First-principles data

With r2SCAN, we obtain for Ti3AlB2 (P6_3/mmc, no. 194) (remark: doubtful: it includes the strain energy of another functional's geometry) an enthalpy of formation of -0.39 eV atom⁻¹.
With LDA, we obtain for B1 YSe an enthalpy of formation of -1.93 eV atom⁻¹.
Calculations on CaMgO4 (P2_1/c, no. 14) with PBEsol yield an enthalpy of formation of -1.86 eV atom⁻¹.
With PBE+D3(BJ), we obtain for CuGaF4 (Cmmm, no. 65) an enthalpy of formation of -1.95 eV atom⁻¹.
Calculations on Fe5Co4Ni (P4/mmm, no. 123) with SevenNet-l3i5 (machine-learned potential) yield an enthalpy of formation of -0.09 eV atom⁻¹.
Calculations on Zr2NP (R-3m, no. 166) with PBE yield an enthalpy of formation of -1.46 eV atom⁻¹.
Calculations on Ge2Bi2STe4 (Cm, no. 8) with PET-OMat-S (machine-learned potential) yield an enthalpy of formation of -0.12 eV atom⁻¹.
Calculations on NbAg (Cmmm, no. 65) with PBEsol yield an enthalpy of formation of 0.23 eV atom⁻¹.
Calculations on K2Na2PBr (P4mm, no. 99) with PET-MAD-S 1.6 (machine-learned potential) yield an enthalpy of formation of -0.93 eV atom⁻¹.
With SCAN, we obtain for ordered Sb1.5As3.5Ga2 (R3m, no. 160) (remark: doubtful: it includes the strain energy of another functional's geometry) an enthalpy of formation of -0.10 eV atom⁻¹.
With PET-OMat-S (machine-learned potential), we obtain for NbZr3Si4 (Pmmm) an enthalpy of formation of -0.50 eV atom⁻¹.
Calculations on Ga2NP (P-4m2) with PBEsol yield an enthalpy of formation of -0.27 eV atom⁻¹.
With PBE, we obtain for DyCo6In6 (P6/mmm, no. 191) an enthalpy of formation of 0.01 eV atom⁻¹.
Calculations on TiSiC2 (P3m1, no. 156) (P3m1 order with 12% unlike pairs) with PET-OMAD-S (machine-learned potential) yield an enthalpy of formation of -0.15 eV atom⁻¹.
With AM05, we obtain for γ-P3N5 (remark: doubtful: it includes the strain energy of another functional's geometry) an enthalpy of formation of -0.31 eV atom⁻¹. In experiments on P3N5 (phase not stated), the formation enthalpy is -71.4 kcal/mol (298 K).
With PET-OMAD-S (machine-learned potential), we obtain for Ti2TaVSi4 (Pmmm, no. 47) an enthalpy of formation of -0.47 eV atom⁻¹.